Computed values

r2SCAN gives MnNdSi in P4/nmm a Nd 5d contribution to N(EF) in states per eV per Nd atom of 0.22, a Mn 3d contribution to N(EF) in states per eV per Mn atom of 0.21 and a Si 3p contribution to N(EF) in states per eV per Si atom of 0.060.
r2SCAN predicts that Al3AuPdNiHf3 in P-6 has an Au-site Vzz of 14.8 ×10²¹ V/m², an asymmetry parameter of the electric field gradient at Au of 0.00, a magnitude of CQ(Au) of 196 MHz and a highest Au NQR frequency of 98.2 MHz.
r2SCAN + spin-orbit coupling gives MnMgCa2Se4 in P2/m an orbital magnetic moment of manganese with spins along the b axis of 0.011 μB and a Mn orbital moment for magnetization along [1 0 0.03] of 0.012 μB.
r2SCAN+rVV10 gives PtBa4 in P2/m a mean net atomic charge of Ba from Bader analysis of 0.51 e and a mean net atomic charge of Pt from Bader analysis of -2.02 e.
HSE06 + spin-orbit coupling predicts that electron carriers in Bi2Sb2Te3Se3 in R3m has a peak relaxation-time-normalized power factor at 300 K of 1.5 ×10¹⁰ W/(m K² s), a peak relaxation-time-normalized power factor at 600 K of 4.7 ×10¹⁰ W/(m K² s) and a peak relaxation-time-normalized power factor at 900 K of 12 ×10¹⁰ W/(m K² s).
r2SCAN predicts that Zn4Dy8Ba5O21 in I4/m has an electron effective mass including polaronic renormalisation of 8.1 m_0.
r2SCAN predicts that Cu2Ba2O5 in Pna21 has a √⟨u²⟩ per Cartesian component for Ba at 298 K of 0.105 Å, a √⟨u²⟩ per Cartesian component for Cu at 298 K of 0.091 Å and a √⟨u²⟩ per Cartesian component for O at 298 K of 0.112 Å.
r2SCAN with HSE06 band edges gives Mg on the Ba site (Mg_Ba) in melilite-type MgBa2Si2O7 an acceptor level (0/-1) below Ec of 0.29 eV.
r2SCAN + spin-orbit coupling predicts that CoNi2Se4 in C2/m has a Ni orbital moment for magnetization along [0.13 1 0.33] of 0.048 μB, a Co orbital moment for magnetization along [0.13 1 0.33] of 0.062 μB, a Ni orbital moment for magnetization along [0.18 −0.70 1] of 0.051 μB and a Co orbital moment for magnetization along [0.18 −0.70 1] of 0.061 μB.
r2SCAN predicts that Pt6SrB2 in P6/mmm has a Pt-site Vzz of 17.6 ×10²¹ V/m² and an asymmetry parameter of the electric field gradient at Pt of 0.19.
r2SCAN predicts that HgAg2HF6 in Pc has a magnetic moment per atom of 0.10 Bohr magnetons per atom.
r2SCAN+rVV10 shifted to the HSE06 gap gives C26H34N8NiO6S2 in P-1 an Abbe coefficient of 11.
r2SCAN gives Au2Eu3 in R-3 an Au-site Vzz of -11.4 ×10²¹ V/m², an asymmetry parameter of the electric field gradient at Au of 0.73, a magnitude of CQ(Au) of 151 MHz and a highest Au NQR frequency of 82.1 MHz.
r2SCAN+U gives IrCoLaO6 in P312 a u_rms of La along c at 298 K of 0.069 Å, a La RMS displacement ⊥ c at 298 K of 0.094 Å, a u_rms of Co along c at 298 K of 0.073 Å, a Co RMS displacement ⊥ c at 298 K of 0.063 Å, a u_rms of Ir along c at 298 K of 0.070 Å and an Ir RMS displacement ⊥ c at 298 K of 0.060 Å.
r2SCAN predicts that IrSrF6 in P-1 has a magnitude of CQ(Ir) of 811 MHz and a highest Ir NQR frequency of 406 MHz.
r2SCAN+rVV10 gives trigonal BaZnO2(0001)/tetragonal BaCu2O2(100) a work of interfacial separation of 1.10 J/m2 and an interface dipole of 0.37 eV.